Simulation summary

With r2SCAN+rVV10, we obtain for the (110) facet of Mg4Se3S in Pmn21 (top layer MgSe, then MgSe and MgSe, from the bulk band edges) a CBM depth below vacuum of 3.12 eV.

Calculations on the (01-12) surface of YbAgO2 in R-3m (ending in O over YbAg, from the bulk band edges) with DFT-HSE06 yield a CBM depth below vacuum of 2.41 eV.

With DFT-r2SCAN, we obtain for the (01-12) facet of LaFeN2 in P3121 (top layer N, then N and FeN, from the bulk band edges) a CBM depth below vacuum of 2.86 eV.

Calculations on the (111) facet of GaAl2N3 in Cm (top layer Al3N3, then Ga2AlN3, from the bulk band edges) with DFT-HSE06 yield a CBM depth below vacuum of 1.90 eV.

Calculations on the (11-1) facet of Zn3Mn3O8 in C2/m (top layer Mn2O4, then Zn, from the bulk band edges) with DFT-HSE06 yield a CBM depth below vacuum of 5.49 eV.

With DFT-r2SCAN, we obtain for the (11-2) surface of Ca3HfZr2N6 in C2/m (ending in 3 N over Ca3HfZr2, from the bulk band edges) a CBM depth below vacuum of 2.65 eV.

Calculations on the (001) facet of LiMo3O4(PO4)3 in P-1 (top layer O, then O, from the bulk band edges) with DFT-HSE06 yield a CBM depth below vacuum of 6.59 eV.

With DFT-r2SCAN, we obtain for the (100) surface of Ag2SiS3 in Cmc21 (ending in AgS over SiS, from the bulk band edges) a CBM depth below vacuum of 4.11 eV.

With r2SCAN+U, we obtain for the (11-1) facet of AgNi(CO3)2 in C2/c (top layer 2 O, then C, from the bulk band edges) a CBM depth below vacuum of 6.25 eV.

With DFT-HSE06, we obtain for the (110) facet of ZnBe3O4 in I-42m (top layer ZnBeO2, then O, from the bulk band edges) a CBM depth below vacuum of 0.56 eV.

With r2SCAN+rVV10, we obtain for the (001) facet of SeS in P1 (top layer a half layer of Se, then Se, S and Se, from the bulk band edges) a CBM depth below vacuum of 3.75 eV.

With DFT-r2SCAN, we obtain for the (10-10) facet of SrZn2F6 in P-31m (top layer a half layer of SrF2, then Zn, from the bulk band edges) a CBM depth below vacuum of 2.55 eV.

With DFT-HSE06, we obtain for the (11-21) facet of Sr3ZnNb2O9 in P-3m1 (top layer O (out of NbO2), then NbO (out of NbO2) and SrO, from the bulk band edges) a CBM depth below vacuum of 2.75 eV.

Calculations on the (110) facet of half-Heusler TiCoSb in F-43m (top layer TiCoSb, then TiCoSb, from the bulk band edges) with DFT-HSE06 yield a CBM depth below vacuum of 3.29 eV.

Calculations on the (010) facet of Ca2TiO4 in Pnma (top layer a half layer of Ca, then O, from the bulk band edges) with DFT-HSE06 yield a CBM depth below vacuum of 0.67 eV.

With DFT-HSE06, we obtain for the (100) surface of Bi2Cu2O2TeSe in P4mm (ending in BiCuOSe over BiCuOTe, from the bulk band edges) a CBM depth below vacuum of 3.74 eV.